DFT results

aqueous cleavage of the B-O bond of B(OH)2-OSi(OH)3 (a cluster model of borosilicate glass) by water (helped by F⁻), 3 additional explicit water molecules, 1 M etchant, associative mechanism
functional: r2SCAN-D4/SMD//B3LYP-D4
remark: this method missed its lab check; the change with temperature is unreliable
log10 of the Eyring rate per bond in s⁻¹ (80 °C, 1 mol/L of etchant): 6.4

breaking of the Ti-O bond in a cluster model of TiO2, Ti(OH)2F-OTi(OH)3, on reaction with H3PO4 in the aqueous phase, 1 M etchant, 3 more waters treated explicitly, bond from the metal to the incoming group forms first
functional: LC-ωPBE-D3(BJ)/SMD//B3LYP-D4
remark: this method missed its lab check; the change with temperature is unreliable; rough, as its top isn't a saddle; the metal has fewer neighbors than in many solids, so may react far more easily than its film; the metal may hold too few waters; ωB97M-V's barriers on metals are below measured ones; forms with a further bridge, which can be much lower, were left out
log10 of the Eyring rate per bond in s⁻¹ (80 °C, 1 mol/L of etchant): 5.4
log10 of the Eyring rate per bond in s⁻¹ (160 °C, 1 mol/L of etchant): 6.8

the aqueous cleavage of the Ga-Sb bond of GaCl2(H2O)-SbH2 (a cluster model of GaSb) by water, 3 further explicit waters, in pure water, hydrolysis
functional: ωB97M-V/C-PCM//B3LYP-D4
remark: this method missed its lab check; the change with temperature is unreliable; the metal has fewer neighbors than in many solids, so may react far more easily than its film; the metal may hold too few waters; ωB97M-V's barriers on metals are below measured ones
log10 of the Eyring rate per bond in s⁻¹ (80 °C, in pure water): -3.5
log10 of the Eyring rate per bond in s⁻¹ (160 °C, in pure water): -2.1

aqueous cleavage of the Si-Si bond of SiH2-SiH2 in the ring SiH2(SiH2)3 (a cluster model of amorphous silicon) by HF, 3 additional explicit water molecules, 1 M etchant, associative mechanism
functional: PBE0-D3(BJ)/SMD//B3LYP-D4
remark: this method missed its lab check; the change with temperature is unreliable
log10 of the Eyring rate per bond in s⁻¹ (80 °C, 1 mol/L of etchant): 0.7

breaking of the Si-O bond in a cluster model of SiO2, SiF3-OSiH3, on reaction with H2SO4 in the aqueous phase, extra explicit H2O: 3, etchant: 1 mol/L, preassociated, mechanism: associative
functional: ωB97M-V/C-PCM//B3LYP-D4
remark: this method missed its lab check; the change with temperature is unreliable
log10 of the Eyring rate per bond in s⁻¹ (80 °C, 1 mol/L of preassociated etchant): 1.4
log10 of the Eyring rate per bond in s⁻¹ (160 °C, 1 mol/L of preassociated etchant): 1.8

water attack on cluster-modeled InSb (In(OH)2(H2O)-SbH2) with In-Sb bond rupture in aqueous solution, hydrolyzed in pure water, 3 more waters included explicitly
functional: ωB97M-V/C-PCM//B3LYP-D4
remark: this method missed its lab check; the change with temperature is unreliable; the metal has fewer neighbors than in many solids, so may react far more easily than its film; the metal may hold too few waters; ωB97M-V's barriers on metals are below measured ones
log10 of the Eyring rate per bond in s⁻¹ (80 °C, in pure water): -9.2
log10 of the Eyring rate per bond in s⁻¹ (160 °C, in pure water): -6.4

aqueous cleavage of the Si-O bond of Si(OH)2-O in the ring Si(OH)2O(Si(OH)2O)2 (a cluster model of strained SiO2) by HF, 3 additional explicit water molecules, 1 M etchant, associative mechanism
functional: PBE0-D3(BJ)/SMD//B3LYP-D4
remark: this method missed its lab check; the change with temperature is unreliable
log10 of the Eyring rate per bond in s⁻¹ (80 °C, 1 mol/L of etchant): 4.1

the aqueous cleavage of the V-O bond of VO(OH)2-OVO(OH)2 (a cluster model of V2O5) by HF with H3O⁺, 3 further explicit waters, etchant at 1 mol/L, its parts already together, a path on which the metal first binds the new group
functional: r2SCAN-D4/SMD//B3LYP-D4
remark: this method missed its lab check; the change with temperature is unreliable; the metal has fewer neighbors than in many solids, so may react far more easily than its film; the metal may hold too few waters; ωB97M-V's barriers on metals are below measured ones; forms with a further bridge, which can be much lower, were left out
log10 of the Eyring rate per bond in s⁻¹ (80 °C, 1 mol/L of preassociated etchant): 3.7

HF/AcOH-induced Si–O scission in Si(OH)2F-OSiH3 (a cluster mimicking SiO2) in aqueous medium, extra explicit H2O: 3, etchant: 1 mol/L, preassociated, mechanism: associative
functional: ωB97M-V/C-PCM//B3LYP-D4
remark: this method missed its lab check; the change with temperature is unreliable
log10 of the Eyring rate per bond in s⁻¹ (80 °C, 1 mol/L of preassociated etchant): 3.5

H3PO4-promoted Si–O bond cleavage by water in the gallium silicate cluster Si(OH)3-OGa(OH)2(H2O) in aqueous solution, 3 additional explicit water molecules, 1 M etchant, associative mechanism
functional: r2SCAN-D4/SMD//B3LYP-D4
remark: this method missed its lab check; the change with temperature is unreliable; the metal has fewer neighbors than in many solids, so may react far more easily than its film; the metal may hold too few waters; forms with a further bridge, which can be much lower, were left out
log10 of the Eyring rate per bond in s⁻¹ (80 °C, 1 mol/L of etchant): 1.4
log10 of the Eyring rate per bond in s⁻¹ (160 °C, 1 mol/L of etchant): 3.5

aqueous cleavage of the Si-Si bond of SiH2(OH)-SiH2BH3⁻ (a cluster model of boron-doped silicon) by HF2⁻, 3 additional explicit water molecules, 1 M etchant, associative mechanism
functional: r2SCAN-D4/SMD//B3LYP-D4
remark: this method missed its lab check; the change with temperature is unreliable; continuum solvation is poor at so high a charge
log10 of the Eyring rate per bond in s⁻¹ (80 °C, 1 mol/L of etchant): -5.8

ring-opening reaction between aqueous HF2⁻ and the strained-SiO2 model compound SiF2O(SiH2O)2 via Si–O scission at SiF2-O, 3 additional explicit water molecules, 1 M etchant, associative mechanism
functional: LC-ωPBE-D3(BJ)/SMD//B3LYP-D4
remark: this method missed its lab check; the change with temperature is unreliable
log10 of the Eyring rate per bond in s⁻¹ (80 °C, 1 mol/L of etchant): 7.7

cleavage of the Ga–O bond by aqueous HF2⁻ in the GaF2(H2O)-OGa(OH)2(H2O) cluster model of Ga2O3, 1 M etchant, 3 more waters treated explicitly, bond from the metal to the incoming group forms first
functional: LC-ωPBE-D3(BJ)/SMD//B3LYP-D4
remark: this method missed its lab check; the change with temperature is unreliable; the metal has fewer neighbors than in many solids, so may react far more easily than its film; the metal may hold too few waters; ωB97M-V's barriers on metals are below measured ones; forms with a further bridge, which can be much lower, were left out
log10 of the Eyring rate per bond in s⁻¹ (80 °C, 1 mol/L of etchant): 8.7

aqueous-phase reaction SiH2(SiH3)-SiH3 + HF in the presence of HCl (Si–Si cleavage, Si cluster model), 1 M pre-complexed etchant, +3 explicit H2O, direct reaction, no adduct formed
functional: r2SCAN-D4/SMD//B3LYP-D4
remark: this method missed its lab check; the change with temperature is unreliable
log10 of the Eyring rate per bond in s⁻¹ (80 °C, 1 mol/L of preassociated etchant): -8.2

hydrolytic cleavage of the zirconium–oxygen bond of the ZrO2 model compound ZrF3-OZr(OH)3 by H3O⁺ in aqueous acid, hydrolysis reaction, 3 additional explicit waters, etchant concentration 1 mol/L
functional: r2SCAN-D4/SMD//B3LYP-D4
remark: this method missed its lab check; the change with temperature is unreliable; the metal has fewer neighbors than in many solids, so may react far more easily than its film; the metal may hold too few waters; ωB97M-V's barriers on metals are below measured ones; forms with a further bridge, which can be much lower, were left out
log10 of the Eyring rate per bond in s⁻¹ (80 °C, 1 mol/L of etchant): 5.5
log10 of the Eyring rate per bond in s⁻¹ (160 °C, 1 mol/L of etchant): 7.1

the aqueous cleavage of the Ge-O bond of GeH2(SiH3)-OH (a cluster model of SiGe) by HCl, 3 further explicit waters, etchant at 1 mol/L, its parts already together, associative path
functional: DLPNO-CCSD(T)/CBS//B3LYP-D4 plus ωB97M-V/SMD solvation
remark: this method missed its lab check; the change with temperature is unreliable
log10 of the Eyring rate per bond in s⁻¹ (80 °C, 1 mol/L of preassociated etchant): 6.9

the aqueous cleavage of the Si-O bond of Si(CH3)3-OSi(CH3)3 by OH⁻, 3 further explicit waters, etchant at 1 mol/L, associative path
functional: PBE0-D3(BJ)/SMD//B3LYP-D4
remark: this method missed its lab check; the change with temperature is unreliable
log10 of the Eyring rate per bond in s⁻¹ (80 °C, 1 mol/L of etchant): -2.9

the aqueous cleavage of the Ti-O bond of Ti(OH)2F-OTi(OH)3 (a cluster model of TiO2) by HF2⁻, 3 further explicit waters, etchant at 1 mol/L, a path on which the metal first binds the new group
functional: LC-ωPBE-D3(BJ)/SMD//B3LYP-D4
remark: this method missed its lab check; the change with temperature is unreliable; the metal has fewer neighbors than in many solids, so may react far more easily than its film; the metal may hold too few waters; ωB97M-V's barriers on metals are below measured ones; forms with a further bridge, which can be much lower, were left out
log10 of the Eyring rate per bond in s⁻¹ (80 °C, 1 mol/L of etchant): 4.8

aqueous cleavage of the Si-N bond of SiF2-NH in the ring SiF2NH(SiH2NH)2 (a cluster model of silicon nitride) by water, microsolvated by 3 additional waters, in pure water, associative channel
functional: ωB97M-V/C-PCM//B3LYP-D4
remark: this method missed its lab check; the change with temperature is unreliable; ωB97M-V's Si-N barriers are far below those from measured etch rates
log10 of the Eyring rate per bond in s⁻¹ (80 °C, in pure water): 1.8
log10 of the Eyring rate per bond in s⁻¹ (160 °C, in pure water): 2.0

the aqueous cleavage of the Si-C bond of SiF3-CH2SiH3 (a cluster model of SiC or SiCO) by OH⁻, 3 further explicit waters, etchant at 1 mol/L, associative path
functional: DLPNO-CCSD(T)/CBS//B3LYP-D4 plus ωB97M-V/SMD solvation
remark: this method missed its lab check; the change with temperature is unreliable
log10 of the Eyring rate per bond in s⁻¹ (80 °C, 1 mol/L of etchant): -8.9

cleavage of the Ge–Sn bond by aqueous OH⁻ in the GeH3-SnH3 cluster model of GeSn, 3 extra explicit H2O, [etchant] = 1 M, direct route, no adduct
functional: r2SCAN-D4/SMD//B3LYP-D4
remark: this method missed its lab check; the change with temperature is unreliable
log10 of the Eyring rate per bond in s⁻¹ (80 °C, 1 mol/L of etchant): -1.7

the aqueous cleavage of the Ge-Si bond of GeH(SiH3)2-SiH3 (a cluster model of SiGe) by OH⁻, 3 further explicit waters, etchant at 1 mol/L, direct path with no adduct
functional: PBE0-D3(BJ)/SMD//B3LYP-D4
remark: this method missed its lab check; the change with temperature is unreliable; ωB97M-V's barriers for Ge and SiGe are far above those from measured etch rates
log10 of the Eyring rate per bond in s⁻¹ (80 °C, 1 mol/L of etchant): -8.0

the aqueous oxidation of the Si-H bond of Si(GeH3)3-H (a cluster model of SiGe) by HO2⁻, 3 further explicit waters, etchant at 1 mol/L, multistep oxidation
functional: ωB97M-V/C-PCM//B3LYP-D4
remark: this method missed its lab check; the change with temperature is unreliable; probably too high, as this functional overestimates saddles with a long O-O bond
log10 of the Eyring rate per bond in s⁻¹ (80 °C, 1 mol/L of etchant): -1.3

the aqueous cleavage of the Si-O bond of Si(OSi(OH)3)F2-OSi(OH)3 (a cluster model of SiO2) by HF, 3 further explicit waters, etchant at 1 mol/L, associative path
functional: r2SCAN-D4/SMD//B3LYP-D4
remark: this method missed its lab check; the change with temperature is unreliable
log10 of the Eyring rate per bond in s⁻¹ (80 °C, 1 mol/L of etchant): 7.0